LAK ΔSCF on r2SCAN geometries run on a-InGaZnO (In:Ga:Zn = 2:3:1), metal with a share of the trapped electrons at an O vacancy holding one H (charge -1; with two electrons trapped on metals) (remark: not checked against measurements; a learned potential made the glass; without the cell's charged background, about 0.2 eV higher per unit of positive charge; most sites may ionize in a larger cell; some sites include a lasting rearrangement of the glass; most sites are probably less stable than at charge +1) finished: core-level In 3d binding-energy shift (relative to its element's mean in the defect-free film, mean over 5 sites where that is In) = -0.31 eV, core-level In 3d binding-energy shift (relative to its element's mean in the defect-free film, lowest of 5 sites where that is In) = -0.69 eV, core-level In 3d binding-energy shift (relative to its element's mean in the defect-free film, highest of 5 sites where that is In) = 0.22 eV
r²SCAN run on a-Ga-Zn-O (cation ratio Ga:Zn = 5:1), O atom (neighbours Ga at 1.82 Å (which has 4 O), Ga at 1.85 Å (4 O), Ga at 1.95 Å (5 O)), defect-free, quenched sample 1 (remark: not checked against measurements; a learned potential made the glass) finished: initial-state O 1s binding-energy shift (relative to its element's mean in the defect-free film) = 0.57 eV
ωB97M-V//ωB97X-D3(BJ) run on gas-phase dissociation SnF4(NCMe) → SnF4 + MeCN, NCMe: acetonitrile (remark: not checked against measurements) finished: bond dissociation energy at 0 K = 0.77 eV
rev-vdW-DF2//r2SCAN+rVV10 run on bulk solid AgCl (Fm-3m), etch reaction AgCl(s) + SMe2(g) → AgCl(SMe2)(g) (remark: only r2SCAN+rVV10 has a lab check's verdict) finished: overall reaction energy per atom removed = 0.61 eV
r2SCAN+rVV10 run on clean Mo(110) surface, reaction MoO2Cl2 → MoOCl2* + O* at a full inhibitor layer of butylphosphonic acid (bound by BuPO3H2 → PC4H10O3* + ½ H2; 5.9 per nm²), 1.54 nm² cell (remark: not checked against measurements; a structure isn't fully relaxed; from a constrained structure, not a true saddle; its electronic state is in doubt; the adsorbed precursor is ionized, so this holds only at about one per cell; the inhibitors move aside, over an unknown barrier) finished: activation barrier (from the adsorbed state) = 5.14 eV
RPBE run on Ru at the Σ9 (221)[1-10] symmetric tilt grain boundary in fcc Cu, 1.3 solute atoms per nm² (remark: the same calculation in r2SCAN missed its lab check; the solute's site lies off the boundary plane) finished: segregation energy from its most stable site in bulk Cu (negative if bound) (most stable site) = 0.03 eV
ωB97M-V//ωB97X-D3(BJ) run on Pd(OAc) + rearranged OAc⁺ + 2e⁻ channel in the electron ionization of gas-phase Pd(OAc)2 (remark: not checked against measurements) finished: thermochemical threshold energy at 0 K = 11.00 eV
r2SCAN ΔSCF on r2SCAN+rVV10 geometries run on clean α-Al2O3(0001), surface Al atom (bonded to 3 O, and to O of the adsorbate; 0.5 Å above the adsorbate-free surface's top heavy atom) beside reacted acetylacetone (enol) (split into C5H7O2 (on Al) and H (on O)), coverage 0.73 per nm² (remark: other products may be lower) finished: core-level Al 2p3/2 binding-energy shift (relative to the substrate's own line) = 0.49 eV, initial-state part of the Al 2p3/2 shift (relative to the substrate's own line) = 0.11 eV, final-state (screening) part of the Al 2p3/2 shift (relative to the substrate's own line) = 0.38 eV
PBE0-D3(BJ) run on gaseous SiH3(vinyl) finished: dipole moment = 0.75 D, HOMO energy = -8.02 eV, computed HOMO-LUMO gap = 7.46 eV, zero-point energy = 175.3 kJ/mol, standard entropy at 298 K = 286 J/(mol K), harmonic wavenumber of the strongest infrared band = 924 cm-1
HSE run on wurtzite GaN (P63mc), Cu on Ga's site, net spin 3 μB at charge +1 and 2 μB at charge 0 (remark: such energies were too low in their lab check) finished: vertical emission energy if radiative (electron capture at charge +1) = 2.55 eV, vertical photoionization energy (hole release from charge +1) = 0.66 eV
r²SCAN run on diamond-cubic germanium (Fd-3m, no. 227), Si–H complex (Si_Ge–H_i), at the measured lattice, charge +1, C3v symmetry, local vibrational mode: the 4th highest of 4 finished: harmonic wavenumber = 334 cm-1, harmonic wavenumber (D in place of the defect's H) = 334 cm-1, harmonic wavenumber (³⁰Si in place of ²⁸Si at the defect's Si) = 325 cm-1
ωB97X-D3(BJ) run on gaseous SiHFBr2⁻, doublet, anion of: dibromofluorosilane finished: F-Si-H angle = 105 degrees